Calculated properties

Sc at the Σ11 (113)[1-10] symmetric tilt grain boundary in fcc Cu, one solute atom per 0.85 nm² by PBEsol (remark: the same calculation in r2SCAN missed its lab check) => segregation energy at the most stable site, relative to a substitutional site in bulk Cu (negative = favorable segregation) -0.36 eV
In at the coincidence interface of Cu(111) with Ta-terminated WC-type TaN(0001), substituting on the most compressed Cu site, one solute atom per 0.66 nm², matched at 4:3 surface cells, rotated by 30°, TaN strained by -0.6% and -0.6% by r2SCAN (remark: not checked against measurements; an idealized interface, with no sites tried inside the TaN) => E_seg vs. substitutional solute in bulk Cu (E_seg < 0: segregation favored) -0.05 eV
Mg at the coincidence interface of Cu(111) with Si-terminated 3C-SiC(111), substituting for Cu 1.0 Å from the interface plane, one solute atom per 0.72 nm², matched at 13:9 surface cells, rotated by 13.9°, SiC strained by -1.4% and -1.4% by r2SCAN (remark: not checked against measurements; an idealized interface, with no sites tried inside the SiC) => E_seg vs. substitutional solute in bulk Cu (E_seg < 0: segregation favored) -0.27 eV